Computed values

Task: estimate the RPBE//r2SCAN+rVV10 result for the reaction Sn(HCOO)4* → Sn vacancy + Sn(HCOO)4(g) at a top Sn atom (originally bonded to 5 O and 1 F) on fluorinated rutile SnO2(110), with 9.3 F per nm² (1.29 nm² cell) (remark: not checked against measurements; a state may be metastable; sensitive to the slab's thickness).
Answer: desorption energy of the etch product -0.20 eV

Task: estimate the r2SCAN+rVV10 result for the reaction In(NMe3)* + 3 F* → In vacancy + InF3(NMe3)(g) at a top In atom (originally bonded to 6 F) on (011̄2) facet of InF₃ (lateral cell area of 1.17 nm²) (remark: not checked against measurements; a state may be metastable).
Answer: desorption energy of the etch product 4.50 eV

Task: estimate the HSE06-D3(BJ)//r2SCAN+rVV10 result for the reaction Co(acac)2* → Co(acac)2(g) at the added Co atom (originally bonded to 4 Cl) on CoCl₂(101̄4) with one added CoCl₂ unit (lateral cell area of 1.49 nm²) (remark: not checked against measurements; another spin state is close in energy).
Answer: desorption energy of the etch product 1.46 eV

Q: What does RPBE//r2SCAN+rVV10 give for the reaction Zr(CH3COO)3* + F* → ZrF(CH3COO)3(g) at the added Zr atom (originally bonded to 6 F) on β-ZrF4(100) with one added ZrF4 unit (1.54 nm² cell) (remark: not checked against measurements; crowded by its periodic images)?
A: The desorption energy of the etch product is 0.14 eV.

Q: What does rev-vdW-DF2//r2SCAN+rVV10 give for the reaction AlH* + 2 F* → Al vacancy + AlHF2(g) at a top Al atom (originally bonded to 6 F) on sixfold-coordinated site on the α-AlF₃ (011̄2) surface (lateral cell area of 1.92 nm²) (remark: not checked against measurements)?
A: The desorption energy of the etch product is 4.52 eV.

Task: estimate the rev-vdW-DF2//r2SCAN+rVV10 result for the reaction Sn(OCH3)2* + 2 F* → Sn vacancy + SnF2(OCH3)2(g) at a top Sn atom (originally bonded to 6 F) on (001) facet of SnF₄ (lateral cell area of 1.65 nm²) (remark: not checked against measurements).
Answer: desorption energy of the etch product 3.63 eV

Task: estimate the rev-vdW-DF2//r2SCAN+rVV10 result for the reaction YBr3* → Y vacancy + YBr3(g) at a top Y atom (originally bonded to 8 F) on (010) facet of YF₃ (lateral cell area of 1.66 nm²) (remark: not checked against measurements).
Answer: desorption energy of the etch product 5.34 eV

Q: What does rev-vdW-DF2//r2SCAN+rVV10 give for the reaction Ni(C2H5)* + F* → Ni vacancy + NiF(C2H5)(g) at a top Ni atom (originally bonded to 5 F) on NiF2(110) (1.20 nm² cell) (remark: not checked against measurements; another spin state is close in energy)?
A: The desorption energy of the etch product is 3.28 eV.

Task: estimate the RPBE//r2SCAN+rVV10 result for the reaction Sr(PEt3)* + 2 F* → Sr vacancy + SrF2(PEt3)(g) at a top Sr atom (originally bonded to 7 F) on SrF2(111) (1.29 nm² cell) (remark: not checked against measurements).
Answer: desorption energy of the etch product 4.36 eV

Q: What does RPBE//r2SCAN+rVV10 give for the reaction HfBr4* → Hf vacancy + HfBr4(g) at a top Hf atom (originally bonded to 6 F; already out on the surface, 6.3 Å from its lattice site) on fluorinated (1̄11) facet of m-HfO₂ carrying 18.3 F per square nanometre (after surface restructuring, in a cell of 1.31 nm²) (remark: not checked against measurements; a state may be metastable; the surface has many rebuilt forms, and lower ones may exist; the surface is metastable, as it has a lower form)?
A: The desorption energy of the etch product is 0.42 eV.

Task: estimate the RPBE//r2SCAN+rVV10 result for the reaction HfH4* → HfH4(g) at the added Hf atom (originally bonded to 6 F) on HfF₄(100) with one added HfF₄ unit (lateral cell area of 1.52 nm²) (remark: not checked against measurements).
Answer: desorption energy of the etch product 2.51 eV